Simulation summary

r²SCAN+rVV10 predicts that the 237Np Mössbauer spectrum of RbTl3Np2Se6 (space group C2/m) has a chemical isomer shift of neptunium with respect to NpAl2 of 1 mm/s.

r²SCAN+rVV10 gives Cl5CuSrTl2 (space group Cmc21) a calculated VBM–CBM gap of 2.45 eV.

r²SCAN+rVV10 predicts that Na2Cu2UTe4 (space group C2/m) has a Drude plasma energy ħΩ_p of 1.21 eV, an rms Fermi velocity ⟨v_F²⟩^(1/2) of 2.22 ×10⁵ m/s, a figure of merit ρ0λ of 117 ×10⁻¹⁶ Ω m², a minimum unscreened plasma frequency of 0.12 eV, a highest plasma frequency ωp in any direction of 2.08 eV and a figure of merit ρλ along the optimal transport axis of 42.4 ×10⁻¹⁶ Ω m².

r²SCAN+rVV10 predicts that Y6AlTe2 (space group P-62m) has a modulus of the Y atomic spin moment with SO coupling of 0.22 μ_B and a net spin moment μS from a spin-orbit calculation of 3.07 μB per formula unit.

r²SCAN+rVV10 predicts that Ba(OH)2·3H2O (space group Pnma) has a ΔE(VB1–VB2) of 0.00 eV.

r2SCAN meta-GGA gives Ge6Rh4Y (space group I-42m) a N(EF) of 0.30 per eV per atom.

r2SCAN meta-GGA predicts that Mg3HfZr3 (space group P63/m) has an ε2^inter(0.5 eV) of 58, an ε2^inter(0.75 eV) of 60, an ε2^inter(1 eV) of 48, an ε2^inter(1.25 eV) of 36, an ε2^inter(1.5 eV) of 30 and an ε2^inter(2 eV) of 22.

r²SCAN+rVV10 predicts that C6H6MnO6S (space group Pnma) has a Bader partial charge averaged over Mn sites of 1.62 e, a Bader partial charge averaged over H sites of 0.46 e, a Bader partial charge averaged over C sites of 0.49 e, a Bader partial charge averaged over O sites of -1.28 e and a Bader partial charge averaged over S sites of 0.38 e.

r2SCAN meta-GGA gives AlCr5Se8 (space group F-43m) a μ_0M_s of 0.67 T.

r2SCAN meta-GGA predicts that ZnAl2S4 (space group I-4) has a bulk modulus divided by modulus of rigidity of 1.64, a vl of 5.77 km s⁻¹, a vt of 3.35 km s⁻¹, an average sound speed v_avg of 3.72 km s⁻¹, a Debye characteristic temperature of 402 K and a lower limit of lattice thermal conductivity of 0.92 W/mK.

r²SCAN shifted to the HSE06 gap + spin-orbit coupling predicts that NaCaBiCl6 (space group P-31c) has a static index of refraction (electronic only) of 1.88, an optical dielectric constant of 3.54, an optical constant n at 589 nm of 1.95, a long-wavelength birefringence of 0.043, a Δn at 589 nm of 0.048 and a V-number of 17.

r2SCAN meta-GGA gives Ti2Ni2IrPdAl2 (space group P-4m2) a net magnetization of 0.00 μ_B/atom.

r2SCAN meta-GGA predicts that Ag6Ba2InMg (space group C2/m) has an ε2^inter(0.5 eV) of 79, an ε2^inter(0.75 eV) of 55, an ε2^inter(1 eV) of 41, an ε2^inter(1.25 eV) of 29, an ε2^inter(1.5 eV) of 20 and an ε2^inter(2 eV) of 11.

r²SCAN+rVV10 predicts that GeS3Ta (space group Pnma) has a reflectance at 450 nm of 23 %, a reflectance at 550 nm of 28 %, a reflectance at 633 nm of 30 % and a reflectance at 650 nm of 34 %.

r2SCAN meta-GGA gives Ca2InPt2 (space group Immm) an unscreened Drude plasma energy of 4.91 eV, a minimum principal-axis bare plasma energy ħω_p,min of 3.69 eV, an energy of the lowest plasmon mode of 11.32 eV, a −ε′/ε″ (633 nm) of 0.07, a solar absorptance αs (opaque) of 42 % and a visible light transmission (VLT) through a 10 nm film of 38 %.

HSE06 hybrid DFT predicts that Fe3Sb2Ti2 (space group R3m) has a calculated VBM–CBM gap of 0.00 eV.